DFT results

the reaction Rh(Me-amd)* → Rh* + Me-amd* on Rh(111) (Me-amd: N,N'-dimethylacetamidinate) was studied in rev-vdW-DF2 (remark: the saddle has no imaginary mode on a rigid slab), where its d_TS(Rh-N), breaking bond equals 2.93 Å, its net Bader charge of the adsorbate at the transition state equals -0.26 e and its ZPE(TS) − ZPE(reactant state) equals -0.02 eV.
Within rev-vdW-DF2, the reaction Rh(Me-amd)(CO)2* → Rh(CO)2* + Me-amd* on Al/Rh-terminated RhAl(110) (Me-amd: N,N'-dimethylacetamidinate) is found to have a d_TS(Rh-N), breaking bond of 2.59 Å, an absolute value of the transition-state imaginary frequency, frozen slab of 62 cm^-1, a net Bader charge of the adsorbate at the transition state of -1.36 e and a ZPE(TS) − ZPE(reactant state) of -0.02 eV.